Calculated properties

gas-phase ligand exchange Rh(EtCp)(chd) + Al(CH3)3 → Rh(CH3)(chd) + Al(EtCp)(CH3)2, chd: 1,3-cyclohexadiene by ωB97X-D3(BJ) => length of the new rhodium–carbon bond in the first reaction product 2.03 angstrom, Mayer bond index for the Rh-C bond formed in the first product 0.94, Hirshfeld charge of Rh in the first product 0.31 e, newly formed Al–C bond distance in product 2 2.25 angstrom, Mayer's bond order for the new aluminum-carbon bond in the second-listed product 1.87, Hirshfeld charge of the aluminum atom in the second product 0.48 e